B3LYP-D4/C-PCM gives the first TS of Si-N bond scission by HF in aqueous solution (SiF3-N(SiH3)2 cluster model of silicon nitride) (4 further explicit waters, etchant at 1 mol/L, associative path; at this point: Si-F forms and H transfer) a Si-N bond distance (bond to the leaving group) of 1.684 Å, an absolute value of the imaginary frequency of 108 cm-1, a length of the forming Si–F bond of 2.532 Å and a forming bond–leaving group bond angle of 80 °. rev-vdW-DF2 predicts that gaseous Dy2C20Cl2H20, the dimer of Dy(C5H5)2Cl (from the solid, SG P212121, 4 formula units in the primitive cell) has a total dipole moment μ_tot of 0.01 D and a lowest harmonic vibrational frequency of 7 cm-1. r2SCAN-D4//ωB97X-D3(BJ) gives the gas-phase ligand exchange In(CH3)3 + GeH4 → InH(CH3)2 + GeH3CH3 (remark: not checked against measurements) an enthalpy of reaction at 298 K of -8.0 kJ/mol. r2SCAN+rVV10 predicts that a surface Ta atom (bonded to H and 10 Ta, and to C of the adsorbate; 0.2 Å above the adsorbate-free surface's top heavy atom; one of 2 alike) beside reacted Ru(EtCp)2 (split into C14H17Ru (on Ta) and H (on Ta)) on bare Ta(110) (coverage 0.81 per nm²) (remark: other products may be lower) has a d(Ta–H) of 2.09 Å, a lower end of the Ta–Ta bond-length range of 2.82 Å, a max. Ta-Ta bond distance of 3.34 Å and a d(Ta–C_ads) of 2.44 Å.